Computed values

cubic Y2O3 [Ia-3, cubic], titanium replacing yttrium, minimum-energy configuration at every charge state / DD-r2SCAN (remark: the supercell may bias an open shell's anisotropy; not checked against measurements) / minimum principal component of the elastic dipole tensor for q = 0 (positive = expansive): -10.7 eV / second-largest principal component of the elastic dipole tensor for charge state 0 (positive if the defect expands the lattice): -10.7 eV / maximum eigenvalue of the elastic dipole tensor Pij for q = 0 (positive = expansive): -9.5 eV
Rh at the Σ17 (530)[001] symmetric tilt grain boundary in bcc Mo, one solute atom per 0.87 nm² / PBEsol (remark: the same calculation in r2SCAN missed its lab check) / minimum segregation energy over all sites, relative to a substitutional site in bulk Mo (negative if bound): -1.25 eV
amorphous In-Ga-Zn-O (In:Ga:Zn = 3:2:1), Ga atom (bonded to 5 O; to 4 O without the defect; 3.65 Å from the defect) at interstitial H (charge -1; as a hydroxyl; nearest metals Ga at 2.4 Å, Ga at 2.5 Å, In at 2.6 Å, In at 2.9 Å and Ga at 3.3 Å) / r2SCAN (remark: not checked against measurements; a learned potential made the glass; metals trap two of the electrons, and in HSE06 such forms are almost never as stable as charge +1; without the cell's charged background, about 0.2 eV higher per unit of positive charge; with the core hole its sign may differ) / initial-state gallium 1s core-electron binding energy minus its mean value in the film without defects: 0.19 eV / change in the atom's initial-state Ga 1s binding energy on introducing the defect: -0.07 eV
a Ge dangling bond (backed by three Ge) near the interface of HfO2 on Ge(001), 0.7 Å into the Ge from interface 2, the lower (001) face of Ge against HfO2, total charge 0, reaction: Ge-H → bare Ge + H on a nearby anion / HSE06 (remark: one path at one site in one model; not checked against measurements) / Ea,fwd: 0.74 eV / ETS − EFS: 1.50 eV / ΔE_rxn: -0.76 eV
antipolar orthorhombic (Pbca) HfO2 with La on 12.5% of the cation sites and compensating vacancies on 3.12% of the O sites, with the dopants filling adjacent cation planes in turn, normal to the polar phase's a axis, variable-cell relaxation to zero stress, Hf28La4O62 supercell / r2SCAN (remark: not checked against measurements) / E − E_Pca2_1: -22.9 meV per formula unit
an O vacancy holding one H in amorphous In-Ga-Sn-Zn oxide (In:Ga:Sn:Zn = 2:1:1:2), charge +1, with H bonded to Zn at 1.66 Å, Ga at 1.74 Å, and 2.70 Å from the nearest O / r2SCAN (remark: a learned potential made the glass; this method's wavenumbers just missed their lab check) / highest-frequency H vibrational mode (harmonic): 1551 1/cm / net Bader charge of H: -0.47 e
post-reaction complex of the abstraction TaI5 + GeH3 → TaI4 + GeH3I in the gas phase, doublet spin state / ωB97M-V//ωB97X-D3(BJ) (remark: not checked against measurements; strong spin-orbit coupling is left out) / H − H(separated reactants) at 298 K: -143.0 kJ mol⁻¹
a-InZnO (In:Zn = 5:1), In atom (bonded to 5 O; 3.33 Å from the defect) at an O vacancy holding two H (charge +2; as one H on metal and a hydroxyl; the missing O was bonded to 3 In; nearest metals In at 1.9 Å, In at 2.2 Å, In at 2.7 Å, In at 3.1 Å and In at 3.3 Å) / r2SCAN (remark: such values missed their lab check, which had only other elements; a learned potential made the glass) / C_Q (e²qQ/h) of ¹¹⁵In: -144 MHz / EFG tensor asymmetry: 0.54
monoclinic ZrO2 [P21/c], Al on Zr's site next to La on Zr's site, charge -1, spin 1/2, about C1 symmetry, nucleus: O with 3 Zr at 2.05 to 2.14 Å, 4.8 Å from the atom with the most spin / HSE06 (remark: this charge is never the stable one) / isotropic hyperfine interaction with the oxygen-17 nucleus: -4.26 MHz / electron–nuclear dipolar coupling constant T for ¹⁷O (A∥ = A_iso + 2T): -2.94 MHz / ¹⁷O NQCC: -0.57 MHz / asymmetry parameter of the electric-field-gradient (EFG) tensor: 0.47 / local spin population from Voronoi analysis: 0.016 electrons / atomic s spin population ρs (PAW sphere): 0.001 electrons
monoclinic HfO2, defect pair of barium replacing hafnium and niobium replacing hafnium, charge -2, spin 1/2, about C1 symmetry, nucleus: Hf with 7 O at 2.05 to 2.25 Å, 3.49 Å from the atom with the most spin / HSE06 / local spin population from Voronoi analysis: 0.002 electrons / d-projected spin magnetization within the atom's PAW sphere: 0.001 electrons
reaction ZrCp2Cl2* + SiH3* → ZrCp2Cl* + SiH3Cl* on Si-terminated ZrSi2(021) (axes c < a < b) / RPBE//rev-vdW-DF2 (remark: this method puts whole depositions too far uphill) / reaction energy with each species adsorbed separately: 0.75 eV
gas-phase protonolysis TS for Nb(CH3)3Cl2 + CH3OH → Nb(CH3O)(CH3)3Cl + HCl, on the singlet potential energy surface / ωB97X-D3(BJ) / length of the Nb-Cl bond being cleaved: 3.00 angstrom / bond order (Mayer) of the Nb–Cl bond undergoing cleavage: 0.40 / length of the H-O bond being cleaved: 1.25 angstrom / bond order (Mayer) of the H–O bond undergoing cleavage: 0.34 / forming Nb–O bond length: 2.02 angstrom / Nb–O Mayer bond order (forming bond): 0.65
low quartz (SiO2), defect pair of phosphorus replacing silicon and a vacant silicon site, N↑ − N↓ equivalent to 0 μB at q = -1 and 1 μB at q = -2 / HISS (remark: a lower electronic state was found; one charge is never the lowest (negative U); such values missed their lab check) / vertical absorption energy for exciting an electron from the defect at charge -2 to the conduction band: 7.57 eV / classical (Franck-Condon) emission energy for radiative hole capture at charge -2: 1.41 eV
O vacancy in the vicinity of the a-SiO2/a-ZrO2 interface, 2.0 Å deep in the a-ZrO2 layer measured from interface 2, bonded to 3 Zr / HISS (remark: one site in one model; not converged with the cell's size; a lower structure may be missing; the same calculation in HSE06 missed its lab check) / Hubbard U of the defect level, U_eff, with q = +1 as the middle charge state: -0.41 eV
bare C54-TiSi2(001), surface Ti atom (bonded to 8 Si, and to Cl and Mo of the adsorbate; level with the adsorbate-free surface's top heavy atom; one of 2 alike) beside reacted MoCl5 (split into Cl3Mo (on Si and Ti) and 2 × Cl (on Ti)), coverage 0.64 per nm² / PBEsol ΔSCF on r2SCAN+rVV10 geometries (remark: its lab check passed, but had no case like this; the thin slab distorts; the surface is metastable, as it has a lower form; may be in another magnetic state; other products may be lower) / Ti 2p3/2 core-level shift with respect to the substrate line: 0.58 eV
a-GaZnO (Ga:Zn = 1:2), O atom (bonded to 1 Ga and 3 Zn; 3.21 Å from the defect) at an O vacancy holding one H (charge +1; as H on metal; the missing O was bonded to 1 Ga and 2 Zn; nearest metals Ga at 1.8 Å, Zn at 1.9 Å, Zn at 2.4 Å, Zn at 3.3 Å and Zn at 3.4 Å) / r2SCAN (remark: not checked against measurements; a learned potential made the glass; without the cell's charged background, about 0.2 eV higher per unit of positive charge; with the core hole its sign may differ) / initial-state oxygen 1s core-electron binding energy minus its mean value in the film without defects: 0.41 eV / change in the atom's initial-state O 1s binding energy on introducing the defect: 0.12 eV